Calculated properties

Ca3La2 [C2/m] was studied in PET-MAD-S 1.6 (machine-learned potential), where its mean atomic volume equals 40.2 Å³/atom.
Within DFT-PBEsol, Rb2NaGaI4 [P2/m] (at 4 GPa) (remark: without LO-TO splitting) is found to have a highest-frequency Γ mode without LO–TO splitting of 174 cm-1.
Within DFT (r2SCAN), iron zinc germanide (Fe₆ZnGe) [P4/mmm] (-1.6% biaxial strain in the (001) plane) is found to have a D(E) averaged from about 0.2 eV below to about 0.2 eV above EF of 0.431 states/eV per atom, a DOS spin polarization near EF of -45.96 %, a maximum local spin moment of 2.691 μ_B, a strain-induced change in total energy of 3.162 meV/atom and a ⟨σ∥⟩ (tension positive) of -2.440 GPa.
the Ti-Ni-Zn compound TiNi₃Zn₂ [P4/mmm] was studied in r2SCAN+SOC, where its mean atomic volume equals 12.1 Å³/atom.
the Hf-V-Mn compound Hf₂V₃Mn [R3̄m] was studied in PET-OMat-S (machine-learned potential), where its second-order elastic constant C44 equals 41.41 GPa, its Poisson's ratio from the Hill-averaged bulk and shear moduli equals 0.367, its longitudinal sound velocity vl (polycrystalline) equals 4.641 km s⁻¹, its speed of sound (shear waves, polycrystal) equals 2.128 km s⁻¹ and its Debye temperature from elastic constants equals 285.0 K.
nickel carbide (Ni₂C) [I4/mcm] (at 8 GPa) was studied in DFT-PBEsol, where its softest optical mode frequency at q = 0 (negative if unstable) equals -114.2 cm-1.
Within DFT (r2SCAN), WPt2Ni [I-4m2] is found to have a formation enthalpy of -0.19 eV/atom.
Na₂SCl₄IBr [I4] was studied in DFT (r2SCAN), where its formation enthalpy equals -0.95 eV/atom.
barium lanthanum yttrium oxide (Ba₃La₂Y₂O₉) [R3] was studied in DFT-PBEsol, where its electron band mass equals 0.52 mₑ.
SrMgAlNbO₆ [F4̄3m] was studied in evGW0@r2SCAN, where its optical transition energy (median) equals 9.862 eV.
Within DFT (r2SCAN), Fr2SnCl4 [I4/mmm] (remark: without LO-TO splitting) is found to have a highest-frequency Γ mode without LO–TO splitting of 186 cm-1.
Within DFT (r2SCAN), the Al-Pb compound Al₆Pb₅ [R3̄c] is found to have a mean atomic volume of 27.1 Å³/atom.